Q: What does optB86b-vdW give for MnNi3Te2Se2 (space group Cmm2) (remark: doubtful: it includes the strain energy of another functional's geometry)?
A: The mixing energy relative to MnNi3Se4 and MnNi3Te4 in the P-43m structure is -4.241 meV/atom.